DFT results

According to r²SCAN, Ba3Ta5O15 in P4/mbm has a volume of 14 Å^3/atom.
At the r²SCAN level, PtIrP4 in Pbca, no. 61 shows a volume of 15 Å^3/atom.
At the r2SCAN+U level, Ti4Co3CaO12 in Im-3, no. 204 shows a volume of 10 Å^3/atom.
At the r2SCAN+rVV10 level, TiNiSr2O5 in P4/mmm, no. 123 shows a volume of 12 Å^3/atom.
At the r2SCAN+U level, MnFe2GeO6 in R3 shows a volume of 10 Å^3/atom.
At the HSE06 level, Ta5Bi3K8O24 in R3, no. 146 shows a volume of 16 Å^3/atom.
According to r²SCAN, PbCs2Ge in I41cd, no. 110 has a volume of 44 Å^3/atom.
According to r²SCAN, SnGa2MgN4 in Pmn21, no. 31 has a volume of 13 Å^3/atom.
At the r²SCAN level, TiZr5Hf6Ba12O36 in P-3m1, no. 164 shows a volume of 15 Å^3/atom.
According to r2SCAN+U, TaCuCa2O6 in P21/c, no. 14 has a volume of 11 Å^3/atom.
According to r²SCAN, LuDyO2S in P3m1, no. 156 has a volume of 16 Å^3/atom.
At the r²SCAN level, YGeSbTe4 in P21/m shows a volume of 33 Å^3/atom.
At the r²SCAN level, Ni5Si3 in Amm2, no. 38 shows a volume of 12 Å^3/atom.
According to HSE06, CaZnTaN3 in Cc has a volume of 15 Å^3/atom.
According to r2SCAN+rVV10, Pb2Ag2Te2S in R-3m, no. 166 has a volume of 27 Å^3/atom.
At the r²SCAN level, Mg10N in R-3m, no. 166 shows a volume of 20 Å^3/atom.
At the r2SCAN+rVV10 level, Ga2PSe in P63/mmc, no. 194 shows a volume of 22 Å^3/atom.
According to r²SCAN, Co5Si9P in I-4, no. 82 has a volume of 12 Å^3/atom.
According to PBEsol, Fe4CoAlSi4 in R3m has a volume of 10 Å^3/atom.
At the revTPSS level, Cu7Mn2Ho3 in R-3m, no. 166 shows a volume of 15 Å^3/atom.
At the r2SCAN+rVV10 level, ordered In0.5Ga0.5N in I-42d, no. 122 shows a volume of 13 Å^3/atom.
At the PBEsol level, HfLu3N4 in Pm-3m, no. 221 shows a volume of 12 Å^3/atom.
According to r²SCAN, Nb6HfBaK3Rb3O21 in P1, no. 1 has a volume of 13 Å^3/atom.
According to HSE06, MgAl2SiP4 in Pmn21 has a volume of 21 Å^3/atom.